Calculations on molybdenum atoms randomly occupying silicon lattice sites in moly disilicide (MoSi2) (I4/mmm) (5.8 per 100 lattice sites, or 9% of the Si sites, begun with parallel moments) with r2SCAN on PBEsol geometries (remark: run without spin, though such a defect may be magnetic; this functional tends to overestimate metals' moments; relaxed without spin) yield a N(EF) of 0.23 states/(eV atom).